Calculated properties

| Crystal | Space group | Functional | Reflectance (450 nm) [%] | Reflectance (550 nm) [%] | Reflectance (633 nm) [%] | Reflectance (650 nm) [%] |
|---|---|---|---|---|---|---|
| hafnium copper arsenide (Hf2CuAs) | #11 | r²SCAN | 42 | 40 | 43 | 43 |